{"compound": "amorphous HfO2 with 6.7 OH per nm²", "system": "surface Hf atom (bonded to 6 O, and to Cl of the adsorbate; 3.1 Å below the adsorbate-free surface's top heavy atom) beside the adsorbed product of the step O-H* + ZrCl4 → O-ZrCl3* + HCl, coverage 0.84 per nm²", "method": "HSE06 ΔSCF on r²SCAN+rVV10 geometries", "remark": "its lab check passed, but had no case like this; one small patch, and a learned potential made the glass; its calibration, in a metal, may not carry over; the product may have lower forms; less sure for a transition metal in a compound", "Hf 4f7/2 BE (vs. E_vac of the adsorbate-free surface, one-point calibration to experiment) [eV]": 21.07}
{"compound": "hydroxylated m-ZrO2(-111) with 2.3 terminal OH, 2.3 bridging OH and 2.3 H2O per nm²", "system": "Hf atom (in C9H24HfN3; bonded to 3 N, and to 3 O of the surface) of the adsorbed product of the step O-H* + Hf(NEtMe)4 → O-Hf(NEtMe)3* + HNEtMe, adsorbed at an areal density of 0.75/nm²", "method": "PBEsol ΔSCF on r²SCAN+rVV10 geometries", "remark": "its lab check passed, but had no case like this; its calibration, in a metal, may not carry over; the product may have lower forms; less sure for a transition metal in a compound", "Hf 4f7/2 BE (vs. E_vac of the adsorbate-free surface, one-point calibration to experiment) [eV]": 20.15}